Computed values

When ScGaAl2O6 in R3 is calculated with PBE, the formation energy is -2.74 eV/atom.
When SnPb₂SiCGe₃ in Amm2 is calculated with PBEsol, the formation energy is 0.50 eV/atom.
When PbCdTe₂ in R-3m is calculated with PBE (remark: doubtful: it includes the strain energy of another functional's geometry), the formation energy is -0.32 eV/atom.
We ran LDA on Cd₃MgZn₂S₄Se₂ in P3m1 and found that its formation energy is -0.78 eV/atom.
We ran PET-MAD-S 1.6+D3(BJ) (machine-learned potential) on a free-standing 2D crystal of Sb₂S₃ (antimony(III) sulfide) in C2/m (layer number N = 1) and found that its formation energy is -0.31 eV/atom.
We ran PET-OMat-S (machine-learned potential) on Ga3AsSb2 in P3m1 and found that its formation energy is -0.18 eV/atom.
When La₄AlGa₃O₁₂ in R-3 is calculated with PBEsol, the formation energy is -2.94 eV/atom.
We ran PBE on Hf₄Se₃S₅ in Cm (remark: doubtful: it includes the strain energy of another functional's geometry) and found that its formation energy is -1.55 eV/atom.